DFT results

| Formula | Space group | System | Functional | Remark | Result |
|---|---|---|---|---|---|
| A15 Mo3Sn | Pm-3n, cubic | -0.8% (110) biaxial strain | PET-MAD-S 1.6 (machine-learned potential) | - | volume 16.4 Å³/atom |
| CdZn4O5 | R3m, rhombohedral | - | r2SCAN meta-GGA | - | volume 12.6 Å³/atom |
| Ti3Co | Immm, orthorhombic | [100]–[001] shear strain: +4.5% | r2SCAN meta-GGA | - | density of states within about 0.2 eV of the Fermi level 1.091 states/eV per atom; mean Fermi velocity 2.544 10⁵ m/s; energy relative to the unstrained cell 6.294 meV/atom; shear stress 3.006 GPa |
| LuMnNO | P4/mmm, tetragonal | - | vdW-DF2 | not the ground state | net magnetic moment 1.16 μB/atom |
| Al2Co | P4/mmm, tetragonal | - | EAM (force field) | - | shear modulus (Hill average) 30.64 GPa; Young's modulus (Hill average) 83.15 GPa; highest zone-centre vibration of the computed cell 366.6 cm⁻¹; Poisson's ratio (Hill average) 0.357; longitudinal speed of sound in a polycrystal 6.104 km/s; transverse speed of sound in a polycrystal 2.879 km/s |
| SnHg2ZnS4 | I-42m, tetragonal | - | r2SCAN meta-GGA | - | mean electron effective mass 0.44 m_e |
| In2Ga2AsP3 | R3m | at 1 GPa | r2SCAN meta-GGA | - | volume 23.5 Å³/atom |
| CsRb2InI6 | R3, rhombohedral | - | rev-vdW-DF2 | - | volume 51.0 Å³/atom |